Computed values

Within r2SCAN meta-GGA, TiMn2Ga5 in I4/mmm is found to have a volume of 15 Å³/atom.

Within r2SCAN meta-GGA, the strontium gallium germanide Sr3GaGe3 in C2/m, monoclinic is found to have a rigidity modulus of 28 GPa and a Young's modulus (Y) of 69 GPa.

Within r2SCAN meta-GGA, the (1 0 2) surface of lanthanum tantalum nitride La3Ta2N6 in I4/mmm, tetragonal is found to have a γ_surf of 1.4 J m-2.

ZrGe in Cmcm (spin-orbit: if heavy) was studied in anisotropic Eliashberg theory in r2SCAN, where its anisotropic Eliashberg Tc with the r2SCAN functional (incl. SOC correction, if any) equals 0.0 K.